Simulation summary

formula, theory, nearest neighbours (P–P) [Å], nearest neighbours (Mn–P) [Å]
2-MnP4, DFT (r2SCAN), 2.18, 2.21